Calculated properties

AuGa, (10-10)-oriented film, ca. 10 Å thick, outermost gallium exchanged for silicon by GGA-PBEsol -> calculated band gap 0.00 eV
Y₄Sb₂PBi [P4/mmm] by r²SCAN -> calculated band gap 0.00 eV